Simulation summary

bare Ru(0001), surface Ru atom (bonded to 9 Ru, and to Zn of the adsorbate; level with the adsorbate-free surface's top heavy atom; one of 3 alike) beside the adsorbed product of the step ZnEt* → Zn* + Et* (earlier: ZnEt2 dissociates at its bond to Et), coverage 0.99 per nm² / PBEsol ΔSCF on r2SCAN+rVV10 geometries (remark: its lab check passed, but had no case like this; the product may have lower forms) / Ru 3d5/2 BE (vs. EF, one-point calibration to experiment): 279.62 eV / Ru 3d5/2 core-level shift with respect to the substrate line: -0.38 eV